First-principles data

formula  symmetry  functional  remark  result
double perovskite Ba2NiMoO6  Fm-3m, #225  r2SCAN+U  -  theoretical density 6.64 g/cc; E_compound − E_competing phases -23 meV per atom
PrScO3(100) with a δ-NbN(100) overlayer  -  r2SCAN+rVV10 with HSE06 band edges  this method failed a lab check: a barrier's change between two metals on one substrate; 4f levels left out  Schottky barrier height for electrons 1.88 eV; Schottky barrier height for holes 4.19 eV
film of BaSiF6(10-10) on Sc2O3(100)  -  r2SCAN+rVV10 with HSE06 band edges  -  valence-band edge of BaSiF6 above that of Sc2O3 -3.52 eV; conduction-band edge of BaSiF6 above that of Sc2O3 1.11 eV
film of Bi2Te3(0001) on BaO(100)  -  r2SCAN+rVV10 with HSE06 band edges  -  valence-band edge of Bi2Te3 above that of BaO -0.0342 eV; conduction-band edge of Bi2Te3 above that of BaO -3.00 eV
film of Sr2TiO4(110) on CuGaSe2(101)  -  r2SCAN+rVV10 with HSE06 band edges  -  valence-band edge of Sr2TiO4 above that of CuGaSe2 -2.73 eV; conduction-band edge of Sr2TiO4 above that of CuGaSe2 -0.562 eV
film of rhombohedral Al2O3(0001) on MoSe2(0001)  -  r2SCAN+rVV10 with HSE06 band edges  -  valence-band edge of Al2O3 above that of MoSe2 -2.50 eV; conduction-band edge of Al2O3 above that of MoSe2 4.30 eV
orthorhombic Ge3 Nd1 Ni1  Cmmm, #65  r2SCAN  -  adhesion work on the Ru(0001) surface (r2SCAN meta-GGA) 2.49 J m⁻²; r2SCAN interface energy with Ru(0001) 1.64 J m⁻²; r2SCAN wetting ratio with Ru(0001) 0.442
I4/mcm BaTe2(100) on P63mc CdSe(10-10)  -  r2SCAN+rVV10 with HSE06 band edges  -  valence-band edge of BaTe2 above that of CdSe 1.46 eV; conduction-band edge of BaTe2 above that of CdSe 1.08 eV
BaMg2Sb2(0001) with a Th(111) overlayer  -  r2SCAN+rVV10 with HSE06 band edges  this method failed a lab check: a barrier's change between two metals on one substrate  Schottky barrier height for electrons 0.187 eV; Schottky barrier height for holes 0.979 eV
InTc–a-Al2O3 interface  -  r2SCAN  a learned potential made the glass; this method failed a lab check: effective work function on HfO₂  EWF 4.09 eV
film of Ca2V2O7(101) on Ag2BaSnS4(001)  -  r2SCAN+rVV10 with HSE06 band edges  -  valence-band edge of Ca2V2O7 above that of Ag2BaSnS4 -3.27 eV; conduction-band edge of Ca2V2O7 above that of Ag2BaSnS4 -0.0835 eV
R-3 CaPdF6(01-12) on P6322 BaAl2O4(0001), fit 2  -  r2SCAN+rVV10  -  work of separation W_sep 1.08 J m⁻²; minimum interfacial distance 1.70 Å; interfacial dipole 1.05 eV
ScAl3(111) on top of TiTc(111)  -  r2SCAN+rVV10  -  work of separation W_sep 3.81 J m⁻²; minimum interfacial distance 2.42 Å; contact potential difference Φ(ScAl3) − Φ(TiTc) 0.0810 eV
Cmcm NiB(010) on P6/mmm LaZn5(10-10)  -  r2SCAN+rVV10  -  work of separation W_sep 2.90 J m⁻²; minimum interfacial distance 2.04 Å; contact potential difference Φ(NiB) − Φ(LaZn5) 1.10 eV
Im-3m W(111) on C2/c CaGa4O7(20-1)  -  r2SCAN+rVV10  this method failed a lab check: work of separation  work of separation W_sep 2.59 J m⁻²
I-42d CuAlS2(110) on Fm-3m CaF2(110)  -  r2SCAN+rVV10 with HSE06 band edges  -  valence-band edge of CuAlS2 above that of CaF2 4.73 eV; conduction-band edge of CuAlS2 above that of CaF2 -1.63 eV
RuO2(101) on top of Ta2AlC(0001)  -  r2SCAN+rVV10  -  work of separation W_sep 5.45 J m⁻²; minimum interfacial distance 2.00 Å; contact potential difference Φ(RuO2) − Φ(Ta2AlC) 0.160 eV
Ti2SbTe2 (2L)  -  r2SCAN+rVV10  this method failed a lab check: work of separation  ideal work of separation 0.388 J m⁻²
CdBr2 on GaS  -  r2SCAN+rVV10 with HSE06 band edges  this method failed a lab check: barrier for holes  valence-band edge of GaS above that of CdBr2 1.09 eV
film of Li3N(10-10) on GaP(110)  -  r2SCAN+rVV10 with HSE06 band edges  -  valence-band edge of Li3N above that of GaP 0.855 eV; conduction-band edge of Li3N above that of GaP 0.649 eV
interface of β-In0.25Ga1.75O3 with β-Ga2O3 on β-Ga2O3(001)  -  a dielectric-dependent hybrid + SOC  this method failed a lab check: barrier for holes  valence-band edge of β-In0.25Ga1.75O3 above that of β-Ga2O3 0.0103 eV
CoGe(110) on top of Na2Se(111)  -  r2SCAN+rVV10  -  minimum interfacial distance 2.40 Å; interfacial dipole 2.18 eV
BeSe(100) on top of Cu2ZnSnS4(100), lattice match 2  -  r2SCAN+rVV10  -  minimum interfacial distance 2.18 Å
HoRh(110) on top of RbCl(110), lattice match 3  -  r2SCAN+rVV10  -  minimum interfacial distance 2.73 Å; interfacial dipole 1.66 eV
δ-NbN(100) on top of NdOCl(001)  -  r2SCAN+rVV10  this method failed a lab check: work of separation  work of separation W_sep 0.478 J m⁻²
Cd(0001) on top of Hf2S(0001)  -  r2SCAN+rVV10  -  work of separation W_sep 2.36 J m⁻²; minimum interfacial distance 2.93 Å; contact potential difference Φ(Cd) − Φ(Hf2S) -0.537 eV
orthorhombic Ga1 Gd1 O3  Pnma, #62  r2SCAN  -  enthalpy of formation -2.9 eV/atom
Fm-3m CsF(100) on F-43m TmNiSb(110), fit 3  -  r2SCAN+rVV10  -  work of separation W_sep 0.719 J m⁻²; minimum interfacial distance 2.10 Å; interfacial dipole -3.46 eV
ML SnS on a Mo(100) electrode  -  r2SCAN+rVV10 with HSE06 band edges  the sheet didn't stay whole; this method failed a lab check: a barrier's change between two contacts, against spectra  Schottky barrier height for electrons 0.962 eV; Schottky barrier height for holes 1.18 eV
interface of GaN with In0.375Al0.5625Ga0.0625N on GaN(10−10)  -  HSE06 + SOC  -  calculated band gap of GaN 3.22 eV
Zr–a-HfSiO4 interface  -  r2SCAN  a learned potential made the glass  workfunction of the detached gate metal 3.30 eV; unrelaxed W_sep 2.71 J m⁻²
CoW on amorphous ZrO2  -  r2SCAN  a learned potential made the glass  workfunction of the detached gate metal 4.43 eV; unrelaxed W_sep 3.03 J m⁻²